Simulation summary

At the r²SCAN+rVV10 level, the reaction Sc-O + HF → Sc-F + H-O of one molecule with one Sc-O bond in a-Sc₂O₃ (at one 2.45 Å bond picked as typical, with the attacked Sc bonded to 7 O, and the leaving O to 5 Sc at angles of 89°, 89°, 92° and 155° to the bond, in the product) (remark: a learned potential made the glass; other bonds change too; the molecule falls apart with no barrier; the attacked bond doesn't fully break) shows a Bader charge of the attacked Sc of 2.06 e, a Bader charge of the leaving O of -1.39 e, a Bader charge of the molecule's F of -0.85 e and a Bader charge of the transferred H of 0.62 e.